Computed values

When 4-layer MoS2 with AbA BcB CbC BaB stacking (sites lettered from the bottom, anions in capitals) is calculated with r2SCAN+rVV10 (remark: not checked against measurements), the CBM weight on layer 1 from the bottom is 100 %, the CBM weight on layer 2 from the bottom is 0.00 %, the CBM weight on layer 3 from the bottom is 0.00 % and the CBM weight on layer 4 from the bottom is 0.00 %.